{"compound": "a free-standing (100) film of 6 cation layers cut from polar orthorhombic (Pca21) HfO2", "system": "polar axis c, 1×2 cell, bare, doped with 1 Ta for Hf and 1 N for O per 51 Å² cell, dopants in the middle layers", "method": "r²SCAN+rVV10", "remark": "not checked against measurements; the doped film is only metastable", "mean Ta ECoN": 5.5, "average length of the bonds formed by tantalum [angstrom]": 2.003, "mean net atomic charge of Ta from Bader analysis [e]": 2.85, "average number of cations bonded to N": 4, "average length of the bonds formed by nitrogen [angstrom]": 2.160, "mean net atomic charge of N from Bader analysis [e]": -1.62}
{"compound": "free-standing (001) slab of polar orthorhombic (Pca21) Hf0.5Zr0.5O2 with 6 cation layers", "system": "polar axis c, Hf and Zr in alternate planes, 1×2 cell, with 2 × (OH⁻ added on the positive face and H⁺ added on the negative face), doped with 1 Ta for Hf and 1 N for O per 53 Å² cell, dopants in the outermost cation layer at the polarization's negative face", "method": "r²SCAN+rVV10", "remark": "not checked against measurements", "mean Ta ECoN": 5.3, "average length of the bonds formed by tantalum [angstrom]": 1.976, "mean net atomic charge of Ta from Bader analysis [e]": 2.89, "mean number of cations bound to NH2": 2, "mean bond length of NH2 [Å]": 2.39, "mean Bader charge of NH2 [e]": -0.65}